Computed values

r²SCAN with half a core hole predicts that an O atom (neighbours Ga at 1.81 Å (which has 5 O), Ga at 1.91 Å (5 O), Zn at 1.94 Å (5 O)) in a-In–Ga–Zn–O with cation ratio In:Ga:Zn = 1:4:1 (undefected host, quenched structure no. 4, broadening width 1 eV, energies corrected to reproduce the experimental peak in ZnO) (remark: not checked against measurements; a learned potential made the glass) has an O K-edge σ_abs at peak 1 of 3 of 0.79 Mb, a maximum cross-section σ_max of O K-edge absorption peak 2 of 3 of 1.14 Mb and an O K-edge absorption cross section at the 3rd of 3 peaks of 1.05 Mb.